Computed values

crystal  space group  case  method  remark  result
splitting of Al(CH2CHCH2)(C2H5)2* into Al(C2H5)2* + CH2CHCH2* on the mixed aluminum/rhodium-terminated RhAl(110) surface  -  -  harmonic transition-state theory on optB88-vdW//rev-vdW-DF2  the same calculation in rev-vdW-DF2 missed its lab check on barriers  log10 k_f(200 °C) in s⁻¹ 10.7; log10 k_f(300 °C) in s⁻¹ 11.1; log10 k_f(400 °C) in s⁻¹ 11.5; log10 of the reverse reaction rate per site in s⁻¹ at unit coverages and 300 °C 7.5; log10 γ at 300 °C, γ = reaction probability per gas-surface collision 0.0
amorphous InGaZnO4 (cooled at 3 K/ps)  -  O atom (bonded to 1 In and 2 Ga; 3.58 Å from the defect) at an O vacancy (charge +2; the missing O was bonded to 2 Ga and 2 Zn; nearest metals Ga at 2.1 Å, Zn at 2.2 Å, Zn at 2.3 Å, Ga at 2.3 Å and In at 3.4 Å)  DFT (r2SCAN)  such values missed their lab check; a learned potential made the glass  electric quadrupole coupling constant C_Q of the O-17 nucleus 5.22 MHz; quadrupolar asymmetry parameter η_Q 0.56
ZnEt2 adsorbed on bare Si0.5Ge0.5(100), with buckled dimers (p(2×2))  -  coverage 0.82 per nm², intact  ωB97M-V//r2SCAN+rVV10  the same calculation in r2SCAN+rVV10 missed its lab check; one random arrangement of the alloy; at best metastable, as a reacted form is lower in r2SCAN+rVV10  E_ad (negative values indicate attraction to the surface) -0.89 eV
amorphous SiO2 with 4.1 OH per nm²  -  full inhibitor layer of 1-hexene (bound by BuCHCH2 + H* → C6H13*), 1.45 nm² cell, 3.4 molecules per nm²  optB88-vdW//r2SCAN+rVV10  r2SCAN+rVV10 missed its lab check on layers' densities and losses; one patch of a glass that a learned potential made; the slab has a lower form; this layer may not form  average ΔE of reaction per molecule -1.18 eV; adsorption reaction energy of the weakest-bound molecule in the layer (negative = exothermic) -1.20 eV
gas-phase dissociative ionization e⁻ + Al(vinyl)3 → Al(vinyl)2⁺ + C2H3 + 2 e⁻  -  -  PBE0-D3(BJ)//ωB97X-D3(BJ)  not checked against measurements  thermochemical onset at 0 K 10.08 eV
N2 adsorption on Ni-terminated δ-Ni2Si(100), axes ordered b < a < c  -  -  detailed balance with unit sticking on rev-vdW-DF2  this method missed its lab check on binding energies  log10(k_des/s⁻¹) at 200 °C 6.0; log10(k_des/s⁻¹) at 300 °C 7.5; log10(k_des/s⁻¹) at 400 °C 8.6
H at an interstitial site in amorphous In-Ga oxide (In:Ga = 3:1 at. ratio)  -  180-atom sample no. 2, Fermi level at the conduction band minimum, against ½H2  HISS  a learned potential made the glass; the activation energy is too high, to judge by measurements  formation energy of the most stable site plus percolation barrier for migration, charge +1 0.23 eV
pristine Al(111) surface  -  reaction Ru(dmbd)(CO)3 → Ru(dmbd)(CO)2* + CO* (dissociative adsorption; dmbd = 2,3-dimethylbutadiene), 1.10 nm² cell  rev-vdW-DF2//r2SCAN+rVV10  not checked against measurements  adsorption energy before reaction (negative if bound) -0.44 eV; reaction energy relative to the separated reactants -0.49 eV; ΔE_rxn from the separated reactants to the product, at the most favourable site found -0.53 eV
sapphire (aluminum(III) oxide)  -  pair made of an O vacancy and a Ge substitutional on Al, charge 0, spin 1/2, about C1 symmetry, nucleus: O with 3 Al at 1.84 to 1.97 Å and 1 Ge at 1.95 Å, 1.95 Å from the atom with the most spin  hybrid DFT (HSE06)  -  principal component of A(¹⁷O) with the smallest absolute value -48.1 MHz; principal component of A(¹⁷O) with the second-largest magnitude -48.6 MHz; largest-magnitude principal value of the ¹⁷O hyperfine tensor -71.9 MHz; core-polarisation term of the isotropic ¹⁷O HFCC 5.25 MHz
Mn at the Σ11 (113)[1-10] symmetric tilt grain boundary of fcc Rh  -  one solute atom per 0.84 nm²  DFT (r2SCAN)  not checked against measurements  solute segregation energy at the fracture surface, lowest-energy site of both surfaces, relative to a substitutional site in bulk Rh (negative means attraction to the surface) -0.36 eV
interstitial N at the NiAl(110)/Ru(0001) coincidence interface  -  one solute atom per 0.93 nm², matched at 8:15 surface cells, rotated by 30°, Ru strained by -0.2% and -2.2%  DFT (r2SCAN)  this method missed its lab check; an idealized interface, with no sites tried inside the Ru; the conductor would break within itself first  change in Griffith work of interfacial separation per solute atom (Rice-Wang, negative if embrittling), solute on the NiAl fracture surface -0.73 eV; areal change in work of separation caused by the solute (negative if embrittling), solute on the NiAl fracture surface -0.13 J/m²
β-trisilicon tetranitride  -  pair made of a N vacancy and an Al substitutional on Si, charge -1, spin 1/2, on the N site with 3 Si at a mean 1.73 Å, about Cs symmetry, nucleus: Al with 3 N at 1.87 to 1.89 Å, part of the defect, 2.72 Å from the atom with the most spin  DD-PBE0 on HSE06 geometries  -  ²⁷Al nuclear quadrupole coupling constant (NQCC) 3.12 MHz; site spin magnetisation (Voronoi-cell integration) 0.089 electrons
aqueous cleavage of the As-O bond of As(OH)2-OAs(OH)2 (a cluster model of the native oxide of a III-V compound of As) by HF with H3O⁺  -  3 further explicit waters, etchant at 1 mol/L, its parts already together, direct path with no adduct  PBE0-D3(BJ)/SMD//B3LYP-D4  this method missed its lab check  Gibbs free energy barrier at 25 °C (largest rise from the reactants or any preceding minimum) 53.4 kJ mol⁻¹; log10(k_Eyring/s⁻¹) per bond at 25 °C with 1 mol/L pre-associated etchant 3.4
orthorhombic HfO2 (space group Pbca, antipolar)  -  clamped to the polar phase's (011) plane at 0% biaxial strain, in its own lowest orientation  DFT-PBEsol  not checked against measurements  theoretical bandgap 4.28 eV
gas-phase reaction Al(OtBu)3 → Al(OtBu)2 + OtBu  -  -  ωB97M-V//PBE0-D3(BJ)  not checked against measurements  bond dissociation enthalpy, ΔH_298 500.5 kJ mol⁻¹; Gibbs free energy of reaction at 298 K and 1 bar 437 kJ mol⁻¹; Gibbs free energy of reaction at 500 K and 1 bar 391 kJ mol⁻¹; Gibbs free energy of reaction at 700 K and 1 bar 344 kJ mol⁻¹
RuTi  Pm-3m  H bound to the Ti vacancy, H next to 2 Ru and 2 Ti  DFT (r2SCAN)  rough, from a coarse k-mesh  V_rel -5.0 Å3
reactant complex of the gas-phase protolysis Ru(EtCp)(dmpd) + HCl → Ru(dmpd)Cl + EtCpH  -  singlet; EtCpH: 1-ethylcyclopentadiene, dmpd: 2,4-dimethylpentadienyl  PBE0-D3(BJ)//ωB97X-D3(BJ)  not checked against measurements  H − H(separated reactants) at 298 K -34.5 kJ mol⁻¹
c-diindium trioxide  -  Br substitutional on O, in its lowest form at each charge  DD-r2SCAN  not checked against measurements  relaxation volume in charge state +1 with the Fermi level at the valence band maximum 15.9 Å3; relaxation volume (charge state +1, electron reservoir at the CBM) 21.6 Å3; lowest (most negative or least positive) strain derivative of the formation energy among defect orientations, (001) biaxial tension, charge state +1, Fermi level at the valence band maximum -215 meV/%; biaxial strain coefficient of the defect formation energy ((001) plane, tensile positive), highest value over all orientations, charge state +1, Fermi energy at the valence-band edge -136 meV/%; dE_f/dε for uniaxial stress ∥ [110] (ε > 0 in tension, q = +1, E_F = E_VBM, min. over orientations) -139 meV/%; max. dE_f/dε over orientations (uniaxial stress ∥ [110], tensile ε > 0, q = +1, E_F = E_VBM) 4 meV/%
fluorine incorporated in place of oxygen in an amorphous oxide of In, Ga and Zn in the atomic ratio 1:1:2  -  charge -1, as a fluoride ion, with two electrons trapped near it, with F bonded to Ga at 1.84 Å, Zn at 2.24 Å  DFT (r2SCAN)  a learned potential made the glass; the ion has left its site, so it's more like an interstitial near a neutral vacancy  maximum harmonic wavenumber ν̃_max of the defect atoms, host held fixed 498 cm^-1; q_Bader of that F -0.80 e
gas-phase dissociative electron attachment e⁻ + isoprene → CH3C(CH2)CCH2 + H⁻  -  parent molecule: 2-methyl-1,3-butadiene  ωB97M-V//ωB97X-D3(BJ)  not checked against measurements  thermochemical onset at 0 K 3.47 eV
fragmentation of adsorbed Ir(C2H4) into one Ir adatom and adsorbed C2H4 on Ir(111) already carrying 9.7 Zn adatoms per square nanometer  -  1.03 nm² cell  optB88-vdW//rev-vdW-DF2  the same calculation in rev-vdW-DF2 missed its lab check on clean surfaces' barriers; the surface itself rearranges; the clean surface was searched harder than the layer; only an estimate, as no saddle converged  ΔΔE_TS (covered − clean, each vs. gas phase) -0.41 eV
ring-opening step cyclo[CCCH2CH2CCCHCH]* -> CCH2CH2CCCHCHC* on the Ru(0001) surface  -  -  harmonic transition-state theory on rev-vdW-DF2  this method missed its lab check on barriers  log10 k_f(200 °C) in s⁻¹ 8.0; log10 k_f(300 °C) in s⁻¹ 8.9; log10 k_f(400 °C) in s⁻¹ 9.5; log10(k_rev/s⁻¹) at 300 °C 1.1
surface reaction H2(ad) → 2 H(ad) on Mo(110) with coadsorbed CO (7.1 nm⁻²)  -  1.12 nm² cell  optB88-vdW//rev-vdW-DF2  not checked against measurements  ΔE of reaction with adsorbates at infinite separation -0.79 eV
reaction Ti(C2H4)CpCl2* → TiCpCl2* + C2H4* on Al-terminated γ-TiAl(110)  -  -  harmonic transition-state theory on optB88-vdW//rev-vdW-DF2  the same calculation in rev-vdW-DF2 missed its lab check on barriers  log10 k_f(200 °C) in s⁻¹ 8.6; log10 k_f(300 °C) in s⁻¹ 9.4; log10 k_f(400 °C) in s⁻¹ 10.0; log10 of the reverse reaction rate per site in s⁻¹ at unit coverages and 300 °C 5.9